* Zn2OS (space group I-42d), (001) surface plane, half a plane of Zn termination above OS, from the bulk band edges: r2SCAN electron affinity 3.99 eV
* Ag3Hg2In3Te8 (space group P-4), (001) surface, ending in half a plane of Hg over 2 Te, from the bulk band edges: HSE06 electron affinity 4.42 eV
* zincblende Ge0.5Si0.5, (100) surface plane, Si termination above Ge, from the bulk band edges: r2SCAN electron affinity 4.20 eV
* BaMg5Bi4 (space group P-3m1), (10-12) surface plane, Mg termination above Mg and Bi, from the bulk band edges: HSE06 electron affinity 3.18 eV
* Ba2HfTe2S2 (space group I4/mmm), (210) surface plane, Ba2HfTe2S2 termination above Ba2HfTe2S2, from the bulk band edges: r2SCAN+rVV10 electron affinity 4.31 eV
* Ge2O3F2 (space group P-1), (110) surface plane, half a plane of F termination above GeF, from the bulk band edges: r2SCAN electron affinity 5.58 eV
* Sc2S3 (space group C2/m), (010) surface plane, ScS2 termination above Sc2S2, from the bulk band edges: r2SCAN electron affinity 4.32 eV
* ordered AgCd0.5Zn1.5GaS4 (space group P1), (001) surface plane, S termination above CdZn, from the bulk band edges: r2SCAN electron affinity 4.19 eV
* Ba3In2P4 (space group C2/c), (101) surface plane, In termination above P, from the bulk band edges: r2SCAN+rVV10 electron affinity 2.17 eV
* BaIr2Si9 (space group C2/c), (001) surface plane, Si termination above 2 Si, from the bulk band edges: r2SCAN electron affinity 4.05 eV
* ZnBeS2 (space group Pna2_1), (110) surface plane, ZnS termination above ZnS, from the bulk band edges: r2SCAN electron affinity 2.33 eV
* Cu3PSe3S (space group Cm), (010) surface plane, CuPSeS termination above CuSe, from the bulk band edges: r2SCAN electron affinity 5.22 eV